tetragonal IrZnGe (space group P4/nmm) / r²SCAN / average volume per atom 15.9 Å3/atom
orthorhombic SrCuN (space group Pnma) / r²SCAN shifted to the HSE06 gap / n_∞ 2.75 / high-frequency dielectric constant 7.57 / refractive index at 589 nm 3.30 / long-wavelength Δn 0.186 / double refraction for 589 nm light 0.882 / absorption threshold for vertical transitions at α = 1 μm⁻¹ 1.24 eV
trigonal Ti4Ga2CN (space group P-3m1) / r²SCAN (remark: metallic, and in good metals electrons carry most of the heat) / electronic heat conductivity λ_e at 300 K by the Wiedemann–Franz–Lorenz law 22 W/(m·K) / Pugh ratio (K/G) 1.35 / speed of longitudinal sound waves 7.51 km s⁻¹ / v_t 4.58 km s⁻¹ / Debye-averaged speed of sound 5.06 km s⁻¹ / Θ_D 636 K / minimum lattice thermal conductivity κ_min 1.7 W/(m·K)
tetragonal CuAgAuZn (space group I-4m2) / r²SCAN / average Cu Bader charge 0.21 e / average Ag Bader charge -0.05 e / average Au Bader charge -0.66 e / average Zn Bader charge 0.51 e